harmonic transition-state theory on RPBE//rev-vdW-DF2 gives the reaction Zr(N(CH3)2)2* → Zr(CH3NCH2)(N(CH3)2)* + H* on Si-terminated ZrSi2(021) (axes c < a < b) (remark: the barrier may be too low, as DFT didn't follow the whole path) a base-10 logarithm of the forward reaction rate constant in s⁻¹ at 200 °C of 2.8, a base-10 logarithm of the forward reaction rate constant in s⁻¹ at 300 °C of 4.6, a base-10 logarithm of the forward reaction rate constant in s⁻¹ at 400 °C of 5.8 and a log10 of the reverse rate coefficient in s⁻¹ per surface site at 300 °C, for unit coverages of the reacting species of 2.6.
harmonic transition-state theory on RPBE//rev-vdW-DF2 gives the dissociation of SiClOC(CH3)(CHC(CH3)(O))* into acac* and SiCl* on Si-terminated PtSi(011) (b < a < c setting) (acac: acetylacetonate) (remark: the barrier may be too low, as DFT didn't follow the whole path) a base-10 logarithm of the forward reaction rate constant in s⁻¹ at 200 °C of 2.4, a base-10 logarithm of the forward reaction rate constant in s⁻¹ at 300 °C of 4.6, a base-10 logarithm of the forward reaction rate constant in s⁻¹ at 400 °C of 6.2 and a log10 of the reverse rate coefficient in s⁻¹ per surface site at 300 °C, for unit coverages of the reacting species of 6.8.